Calculated properties

- Li2CrP2O7 [P21]: r2SCAN+U shifted to the HSE06 gap onset of direct absorption at 1 per μm 4.61 eV, calculated onset above band gap 0.21 eV, onset of direct absorption at 10 per μm 7.92 eV, direct absorption at 589 nm 0.00 per μm, efficiency of an ideal solar cell 0.5 μm thick by direct absorption 0.0 %
- ScIn4Cl7 [C2/m]: r2SCAN+rVV10 electron density of states mass 6.3 m_e, effective density of conduction states at 300 K 3.9e+20 per cm³, distance to the next conduction band 0.00 eV, hole mass 2.3 m_e, hole density of states mass 7.1 m_e, effective density of valence states at 300 K 4.7e+20 per cm³
- Ca3Mg2Al9 [Immm]: r2SCAN plasma frequency 4.01 eV, rms Fermi velocity 5.97 ×10⁵ m/s, resistivity times mean free path 19.7 ×10⁻¹⁶ Ω m², lowest plasma frequency 3.49 eV, highest plasma frequency 4.61 eV, resistivity times mean free path along best axis 17.2 ×10⁻¹⁶ Ω m²
- delta-gallium [R-3m]: r2SCAN plasma frequency 6.67 eV, rms Fermi velocity 9.50 ×10⁵ m/s, resistivity times mean free path 11.2 ×10⁻¹⁶ Ω m², lowest plasma frequency 6.61 eV, highest plasma frequency 6.79 eV, resistivity times mean free path along best axis 10.5 ×10⁻¹⁶ Ω m²